| Compound | Space group | Theory | Total magnetic moment per atom [Bohr magnetons per atom] |
|---|---|---|---|
| Ca2O4Sr | P4/nmm, no. 129 | r2SCAN meta-GGA | 0.00 |